According to HSE06 on r2SCAN geometries, Ga-site Zn at the Ga core of the 90° Lomer dislocation in gallium arsenide (GaAs) (F-43m) (Burgers vector 1/2⟨110⟩, line along ⟨110⟩, glide plane (001), core structure: 5/7 ring, one defect per 16.0 Å of line) (remark: not checked against measurements; the crystal between the cell's cores is strongly sheared) has a most stable charge state (at the core, Fermi level 47% of the way up the gap) of -1 e and a most stable charge state (in the bulk, Fermi level 47% of the way up the gap) of -1 e.